Simulation summary

HfCu$_{2}$ (I4/mmm) was studied in r2SCAN, where its cell volume per atom equals 14.8 Å3/atom.

C2H6N10S2 (P-1) (at 4.5 GPa) was studied in HSE06+D3(BJ) (remark: doubtful: the cell isn't fully relaxed), where its cell volume per atom equals 9.1 Å3/atom.

Within PET-OMat-S (machine-learned potential), Y$_{2}$MoCo$_{2}$ (Immm) is found to have a cell volume per atom of 18.8 Å3/atom.

Within HSE06, NaYbO$_{2}$ (R-3m) is found to have a cell volume per atom of 13.1 Å3/atom.